DFT results

Q: What does HSE06@PBE give for HfO₈SiSnZr [No. 119] (1 + 1 superlattice)?
A: The calculated band gap E_g is 5.38 eV.

Q: What does PBE+SOC give for rock-salt SeSr?
A: The calculated band gap E_g is 2.12 eV.
In experiments on SeSr (Fm-3m), the band gap is 3.81 eV (NaCl structure, 2 K, indirect, X-Gamma).